{"compound": "Hf3Al", "space_group": "P63/mmc", "method": "r2SCAN", "formation energy from the elements [eV per atom]": -0.24}
{"compound": "Hf4CoPt", "space_group": "I422", "method": "r2SCAN", "site magnetic moment (max.) [Bohr magnetons]": 0.93, "μ_0M [T]": 0.00, "abs((N_↑ − N_↓)/(N_↑ + N_↓)) at E_F [%]": 0.00, "energy of the lowest non-ferromagnetic order relative to the ferromagnetic state [meV per magnetic atom]": -5}